{"formula": "Mg6Pt5Cu", "sg": "P2/m, no. 10", "case": "(001) facet", "xc": "RPBE", "remark": "on (001), O next to Mg, H to Pt", "barrier to splitting adsorbed H2O in RPBE [eV]": 0.31, "transition-state energy for splitting H2O in RPBE [eV]": -0.09, "energy of H2O's fragments side by side in RPBE [eV]": -0.90}
{"formula": "Ta3MnRu4", "sg": "P4/mmm, no. 123", "case": "(100) facet", "xc": "RPBE", "remark": "on the TaMnRu2 side of (100), O next to Ta, H to Ru and Ta", "barrier to splitting adsorbed H2O in RPBE [eV]": 0.34, "transition-state energy for splitting H2O in RPBE [eV]": -0.30}
{"formula": "D019 Ti3Al", "case": "(0001) facet", "xc": "RPBE", "remark": "on (0001), next to Ti", "barrier to splitting adsorbed H2O in RPBE [eV]": 0.20, "transition-state energy for splitting H2O in RPBE [eV]": -0.28}
{"formula": "Y3Ni", "sg": "Pnma", "case": "(010) surface", "xc": "RPBE", "remark": "on (010), nearest to Ni and Y", "barrier to splitting adsorbed H2O in RPBE [eV]": 0.23, "transition-state energy for splitting H2O in RPBE [eV]": -0.49, "energy of H2O's fragments side by side in RPBE [eV]": -2.51}
{"formula": "Sc3Hf5N8", "sg": "R-3m, no. 166", "case": "(01-12) facet", "xc": "RPBE", "remark": "on the ScHfN2 side of (01−12), O next to Hf, H to Hf and N", "barrier to splitting adsorbed H2O in RPBE [eV]": 0.22, "transition-state energy for splitting H2O in RPBE [eV]": -0.123}
{"formula": "La3Pd4Sb4", "sg": "Immm, no. 71", "case": "(107) facet", "xc": "RPBE", "remark": "on (107), O next to La, H to La and Pd", "barrier to splitting adsorbed H2O in RPBE [eV]": 0.56, "transition-state energy for splitting H2O in RPBE [eV]": -0.02, "energy of H2O's fragments side by side in RPBE [eV]": -1.43}
{"formula": "Ti4NiBi2", "sg": "I4/mcm, no. 140", "case": "(110) facet", "xc": "RPBE", "remark": "on (110), O next to Ti, H to Bi and Ti", "barrier to splitting adsorbed H2O in RPBE [eV]": 0.24, "transition-state energy for splitting H2O in RPBE [eV]": -0.08}